Calculated properties

formula & theory & remark & thermodynamic energy threshold E_thr at 0 K [eV] \\
\hline
reaction RuO2(OH)2(g) + e⁻ → RuO2(OH)⁻(g) + OH(g) & PBE0-D3(BJ)//ωB97X-D3(BJ) & not checked against measurements & 0.06 \\
the gas-phase dissociative electron attachment e⁻ + MoO2(OMe) → MoO2⁻ + OCH3 & B2GP-PLYP-D3(BJ)//ωB97X-D3(BJ) & not checked against measurements & 2.67 \\
reaction SnCl4(PH3)(g) + e⁻ → SnCl3(PH3)⁺(g) + Cl⁻(g) + e⁻ & PBE0-D3(BJ)//ωB97X-D3(BJ) & not checked against measurements & 6.82 \\
reaction VO(OH)2(g) + e⁻ → VO(OH)⁻(g) + OH(g) & ωB97M-V//ωB97X-D3(BJ) & not checked against measurements & 3.36 \\
Ru(PH3)⁻ + CO⁺ ion-pair channel of gas-phase Ru(CO)(PH3) under electron impact & PBE0-D3(BJ)//ωB97X-D3(BJ) & not checked against measurements; a ground state's spin is unsure & 15.68 \\
process SbOBr3(g) + e⁻ → SbOBr2(g) + Br⁺(g) + 2e⁻ & B2GP-PLYP-D3(BJ)//ωB97X-D3(BJ) & not checked against measurements & 14.00 \\
gas-phase dissociative ionization e⁻ + SiH(NMe2)2 → Si(NMe2)2⁺ + H + 2 e⁻ & PBE0-D3(BJ)//ωB97X-D3(BJ) & not checked against measurements & 9.27 \\
the gas-phase dissociative ionization e⁻ + RuCpH → RuCp + H⁺ + 2 e⁻ & B2GP-PLYP-D3(BJ)//ωB97X-D3(BJ) & not checked against measurements & 16.75 \\
process IrOBr2(g) + e⁻ → IrOBr(g) + Br⁺(g) + 2e⁻ & ωB97M-V//ωB97X-D3(BJ) & not checked against measurements; includes a large, rough spin-orbit shift & 14.22 \\
the gas-phase dissociative ionization e⁻ + GeHI3 → GeHI2 + I⁺ + 2 e⁻ & ωB97M-V//ωB97X-D3(BJ) & not checked against measurements & 12.75 \\
reaction SnHCl2(g) + e⁻ → SnHCl⁻(g) + Cl(g) & r2SCAN-D4//ωB97X-D3(BJ) & not checked against measurements & 1.12 \\
gas-phase dissociative electron attachment e⁻ + SiH2(NsBu2) → SiH(NsBu2)⁻ + H & PBE0-D3(BJ)//ωB97X-D3(BJ) & not checked against measurements & 1.97 \\